DFT results

compound & case & functional & shortest N_ads–Rh_surf bond distance [Å] \\
\hline
ZrCp(NMe2)3 adsorbed on bare Rh(111) & coverage 1.01 per nm², intact & rev-vdW-DF2 & 2.15 \\